crystal & case & method & remark & Co 2p3/2 core-level binding energy (CLBE, Fermi-level reference, aligned to one measured peak) [eV] \\
\hline
bare (0001)-oriented cobalt surface & surface Co atom (bonded to H and 9 Co; level with the adsorbate-free surface's top heavy atom; one of 4 alike) beside the adsorbed product of the step SiH3* → SiH2* + H* (earlier: SiH4 dissociates at its bond to H), adsorbed at an areal density of 1.19/nm² & r2SCAN ΔSCF on r2SCAN+rVV10 geometries & its lab check passed, but had no case like this; its calibration, in a metal, may not carry over; the product may have lower forms; about the mean of a spin-split line & 778.39 \\